{"formula": "Ru4Fe3Si", "sg": "I4/mmm, No. 139", "xc": "DFT-r2SCAN", "density ρ [g cm⁻³]": 9.730, "mean nearest-neighbour distance [Å]": 2.537, "lattice constant a [Å]": 4.166, "cell parameter along the c axis [Å]": 11.80, "average of the 12 shortest interatomic distances from the Ru site [Å]": 2.677}
{"formula": "PdNi2Co", "sg": "P4/mmm, No. 123", "xc": "MACE-MPA-0 (machine-learned potential)", "Hill-averaged shear modulus GH [GPa]": 91.31, "aggregate Young's modulus Y (VRH) [GPa]": 237.6, "elastic stiffness constant C11 [GPa]": 334.7, "elastic stiffness constant C12 [GPa]": 100.5, "elastic stiffness constant C13 [GPa]": 160.6, "elastic stiffness constant C33 [GPa]": 278.5}
{"formula": "WMnPd4", "sg": "P4/mmm", "xc": "DFT-r2SCAN", "remark": "not the ground state", "volume [Å^3/atom]": 15.0}
{"formula": "MgHf3N", "sg": "Pm-3m", "xc": "WC", "Poisson's ratio (Hill)": 0.294, "longitudinal sound speed in the polycrystalline material [km/s]": 4.704, "polycrystalline shear wave velocity [km/s]": 2.540, "ΘD (elastic) [K]": 325.5}